DFT results

crystal & functional & volume [Å³ per atom] \\
\hline
AlB2-type beryllium diboride & r²SCAN & 7.1 \\